DFT results

Task: estimate the DFT (r2SCAN) result for ZnIr5Mg2B2 (P4/mbm).
Answer: mean atoms-in-molecules (AIM) basin volume for Mg 5.1 Å^3, mean atoms-in-molecules (AIM) basin volume for Ir 19.2 Å^3, mean atoms-in-molecules (AIM) basin volume for Zn 10.0 Å^3 and mean atoms-in-molecules (AIM) basin volume for B 6.2 Å^3

Q: What does DFT (r2SCAN) give for CuMg3Y2 (R-3m)?
A: The ε″ (interband, 3 eV) is 10 and the ε″ (interband, 5 eV) is 4.8.